GGA-PBEsol predicts that the (11-20) surface of Fe2AsI in P-6m2 (7.5 Å film) has a γ_surf of 0.54 J m-2.